Q: What does r²SCAN give for rubidium lead trichloride in R-3c, rhombohedral (same cell size and shape as RbPbBr3)?
A: The directionally averaged hole effective mass (harmonic mean) is 0.371 m0.

Task: estimate the PBEsol result for InSiP in R3m.
Answer: directionally averaged hole effective mass (harmonic mean) 0.206 m0, shear modulus (VRH average) 39.29 GPa, Young's modulus E in the Hill approximation 99.83 GPa, elastic stiffness c11 126.5 GPa and elastic stiffness c12 47.19 GPa

Q: What does r2SCAN+D3(BJ) give for cyclododecasulfur (sulfur) (biaxially strained by -1.5% in the (001) plane)?
A: The directionally averaged hole effective mass (harmonic mean) is 1.159 m0, the energy relative to the unstrained structure is 1.235 meV/atom and the average in-plane stress (tensile positive) is -0.438 GPa.

Task: estimate the r2SCAN+D3(BJ) result for CI3F in Pnma (remark: doubtful).
Answer: directionally averaged hole effective mass (harmonic mean) 1.402 m0